Calculated properties

According to DFT-LDA, Cr2MoFe (No. 166) has a N(E) within ~0.4 eV of EF of 1.356 states/eV per atom and a maximum local spin moment of 1.591 μB.